First-principles data

At the GFN1-xTB (tight binding) level, ordered PbTe0.25Se0.75 (space group Pm-3m, #221) shows a mixing energy relative to PbSe and PbTe in the Fm-3m structure of 33.23 meV atom⁻¹.